r2SCAN+rVV10 run on Mg₂CdCl₆ (P3̄1m) finished: formation energy per atom = -1.93 eV/atom
PBEsol run on Ge3Si3N8 (C2) finished: formation energy per atom = -0.62 eV/atom
SevenNet-0 (machine-learned potential) run on Ga₄AlP₅ (Imm2) finished: formation energy per atom = -0.47 eV/atom
SevenNet-0 (machine-learned potential) run on SnPb₂HgSeTe₃ (Pm) finished: formation energy per atom = -0.33 eV/atom